DFT results

SiBiTe3 in P-31m was studied in SevenNet-0+D3(BJ) (machine-learned potential), where its average volume per atom equals 31 Å³/atom.
Within r2SCAN+D3(BJ), Ca3MgIn4 in P4/mmm is found to have a formation energy of -0.5 eV per atom.
Within r²SCAN, a copper atom occupying a ruthenium lattice site in Ta6VRu in I4/mmm (1 in 4) is found to have a unit-cell parameter a of 4.534 angstrom, a lattice constant c of 13.06 angstrom, a doped-site bond distance d_avg, averaged over the 8 nearest neighbours of 2.765 angstrom and a per-atom volume change ΔV/V0 of -0.036 %.
A neutral vacant copper site in potassium copper fluoride (KCuF3) in Pm-3m (40-atom cell) was studied in r2SCAN+rVV10, where its DOS near EF (about ±0.4 eV) equals 0.307 states/eV per atom.
A gallium atom occupying a lead lattice site in macedonite (lead titanate) (25% Ga) was studied in r²SCAN (remark: doubtful: the result may have an error that comes from the set-up or the analysis), where its doped-site bond distance d_avg, averaged over the 8 nearest neighbours equals 2.557 angstrom.
L12 TaRh3 was studied in r2SCAN-L, where its DOS near EF (about ±0.4 eV) equals 0.625 states/eV per atom.
Within HSE06, a nitrogen atom occupying a sulfur lattice site (next to 1 Cu and 3 Ti) in Cu2Ti3CrS8 in R-3m (1 in 16) (remark: not the ground state) is found to have a substitution energy of 0.8 eV.
Within PET-OMat-S (machine-learned potential), a neutral vacant palladium site in PdRh2Se4 in I4_1/amd (28-atom cell, from the pure elements) is found to have a formation enthalpy of 0.9 eV.